Calculated properties

tetragonal CaPd12Sn3 (P4/mmm, No. 123) by DFT (r2SCAN) => mean Bader charge (Ca) 1.33 e, mean Bader charge (Pd) -0.33 e, mean Bader charge (Sn) 0.88 e